Crystal & Space group & Case & Theory & Result \\
\hline
Mg$_{2}$Cd$_{2}$HgSSe$_{4}$ & Pm & - & PET-OMAD-S (machine-learned potential) & transverse elastic wave velocity in the polycrystal 1.643 km s⁻¹; elastic Debye temperature θ$_{D}$ 184.6 K \\
Pt$_{2}$HgSe$_{3}$ & P-3m1 & In substitutional on Pt (4-fold site), 1 in 12 & r²SCAN & unit-cell edge length a 7.473 Å; length of lattice vector c 5.451 Å; ⟨d⟩ from the doped site to its 4 NNs 2.681 Å; atomic volume change ΔΩ/Ω$_{0}$ 1.885 % \\